clean Cu(111) surface, HfI4 adsorbed on a full inhibitor layer of acetylacetone (enol) (bound by Hacac → C5H7O2* + ½ H2; 2.7 per nm²), less one molecule per cell,, 10 Pa gas pressure, 1.48 nm² cell by transition-state theory on r²SCAN+rVV10 (remark: not checked against measurements; the inhibitors move aside, over an unknown barrier; with estimated vibrations) -> log10 θ_eq of the intact molecule at 250 °C, neglecting reactions 0.0
indium arsenide, F interstitial by DD-RSH-CAM (remark: a lower state may be missing; spin-orbit coupling matters here, and is left out; a charge may not be stable; this method missed its lab check) -> (+/-) thermodynamic transition level above the valence band edge 0.05 eV, (+/-) thermodynamic transition level below the conduction band edge 0.49 eV
amorphous In-Ga-Zn oxide (In:Ga:Zn = 5:1:6), O atom (neighbours Zn at 1.92 Å (which has 4 O), Zn at 1.99 Å (4 O), Zn at 2.13 Å (5 O), In at 2.18 Å (6 O)), defect-free, quenched sample 2, 1 eV broadening, energy scale calibrated to ZnO's measured peak by r²SCAN with half a core hole (remark: not checked against measurements; a learned potential made the glass) -> cross section at the 1st of 3 maxima in the O K-edge NEXAFS spectrum 1.35 Mb, O K-edge XAS intensity at the top of peak 2 of 3 (as a cross section) 0.88 Mb, oxygen K-edge X-ray absorption cross section at peak 3 of 3 0.73 Mb
corundum-type gallium oxide, H incorporated on the O sublattice, direction-averaged, q = +1, n_def = 1e20 cm⁻³, carrier-phonon scattering not included by HSE06 (partly with r²SCAN force constants) + T-matrix and Boltzmann transport (remark: the same calculation in r2SCAN missed its lab check on dopants that give free carriers; the defect's scattering is probably a little low) -> phonon thermal conductivity k_ph at room temperature for a Casimir length of 20 nm 5.41 W/m-K, phonon thermal conductivity k_ph at room temperature for a Casimir length of 100 nm 8.10 W/m-K, phonon thermal conductivity k_ph at room temperature for a Casimir length of 1000 nm 11.6 W/m-K
polar orthorhombic (Pca21) HfO2 with Ti on 6.25% of the cation sites, (111) film at +2% biaxial strain, one quasi-random Hf30Ti2O64 cell, uniform polarization reversal with oxygen crossing the cation planes, through Pbcm by HSE06 on r²SCAN+rVV10 geometries -> calculated VBM–CBM gap (at the transition state) 4.59 eV
adsorbed CHC on the (110) surface of molybdenum, simulation cell of 1.12 nm² in the surface plane by optB88-vdW//rev-vdW-DF2 -> integral formation energy per adsorbate at 0.9 nm⁻², CH4(g)/H2(g) references 1.11 eV, integral formation energy per adsorbate at 1.8 nm⁻², CH4(g)/H2(g) references 1.07 eV, integral formation energy per adsorbate at 2.7 nm⁻², CH4(g)/H2(g) references 1.09 eV, integral formation energy per adsorbate at 3.6 nm⁻², CH4(g)/H2(g) references 1.09 eV, integral formation energy per adsorbate at 4.5 nm⁻², CH4(g)/H2(g) references 1.24 eV, integral formation energy per adsorbate at 5.3 nm⁻², CH4(g)/H2(g) references 1.36 eV
InGaZnO4 (amorphous, low density, 5.53 g/cm³), Ga atom (bonded to 4 O; 2.80 Å from the defect) at interstitial H (charge +1; as a hydroxyl; nearest metals In at 2.6 Å, In at 2.6 Å, Ga at 2.8 Å, Zn at 3.1 Å and In at 3.1 Å) by DFT-r2SCAN (remark: such values missed their lab check; a learned potential made the glass; includes a lasting rearrangement of the glass) -> NQCC C_Q for Ga-71 -20.0 MHz, η_Q 0.62
quartz (silica) (P3221, no. 154), Cr interstitial, chemical potentials referenced to the elemental phases by DFT-HSE06 (remark: a lower state may be missing; a hybrid suits this metal reservoir poorly; not checked against measurements) -> formation energy at the VBM for charge state -1 11.31 eV, formation energy at the VBM for charge state -2 18.61 eV
gaseous GaMe2(NSi2H6), name: (disilylamido)dimethylgallium by r²SCAN-D4//ωB97X-D3(BJ) (remark: this method's mean absolute error is over its lab check's limit) -> ionisation energy (vertical) 8.95 eV
amorphous In-Zn oxide (In:Zn = 1:1), Zn atom (bonded to 4 O; 2.32 Å from the defect) at interstitial H (charge +1; as a hydroxyl; nearest metals Zn at 2.3 Å, Zn at 2.5 Å, In at 2.7 Å, Zn at 2.7 Å and In at 2.9 Å) by HSE06 on r²SCAN geometries (remark: such values missed their lab check; a learned potential made the glass; includes a lasting rearrangement of the glass) -> nuclear quadrupole coupling constant C_Q of ⁶⁷Zn 24.8 MHz
Al(CH3)2Cl adsorbate on the Al termination of θ-CuAl2(001) with an existing chlorine adlayer of 8.2 atoms nm⁻², simulation cell of 1.46 nm² in the surface plane by r²SCAN+rVV10//rev-vdW-DF2 (remark: the same calculation in rev-vdW-DF2 missed its lab check on clean surfaces; the surface itself rearranges; it binds differently on the clean surface) -> adsorption energy penalty vs. the clean surface (positive = weaker binding) 1.02 eV
Si(001)–SiO2 interface model 2, interstitial H (charge 0; spin moment 1 μB; 0.1 Å into the Si from the interface; nearest its centre are H at 0.0 Å, Si at 1.5 Å and Si at 2.3 Å) in a stack by PBEsol on HSE06 geometries (remark: atoms' shifts narrowly missed their lab check; one small model of the interface) -> initial-state Si 2p binding energy shift due to the defect, for a single atom 3.7 Å from the defect centre 0.13 eV, initial-state Si 2p binding energy shift due to the defect, for a single atom 3.8 Å from the defect centre 0.05 eV, initial-state O 1s binding energy shift due to the defect, for a single atom 3.8 Å from the defect centre -0.01 eV, initial-state Si 2p binding energy shift due to the defect, for a single atom 3.9 Å from the defect centre 0.05 eV
reaction AlHCl2(g) + e⁻ → AlHCl(g) + Cl⁻(g) by CCSD(T)//ωB97X-D3(BJ) (remark: not checked against measurements) -> minimum energy thermochemically required for the reaction at 0 K 1.54 eV
wurtzite AlN alloyed with Ca and Zr at 8.33% and 8.33% of the cation sites, respectively, 0 GPa, Al40Ca4Zr4N48 quasirandom supercell, single configuration by DFT (LDA) (remark: the same calculation in r2SCAN+rVV10 missed its lab check) -> ε_∞,⊥ 5.04, ε_∞ parallel to c 5.29
the gas-phase reaction InMe2(NMe2) → InHMe2 + MeN=CH2 by ωB97M(2)//PBE0-D3(BJ) (remark: not checked against measurements) -> enthalpy change of the reaction at 298 K 115.7 kJ mol⁻¹
orthorhombic Cu-Al compound Cu3Al (Pmmn, no. 59), Cl interstitial, with lattice parameters ordered a < b by PBEsol + defect scattering theory (remark: not checked against measurements; a host atom left its site as it relaxed) -> Δρ_0,avg/c in the dilute limit 15.0 μΩ cm per at.%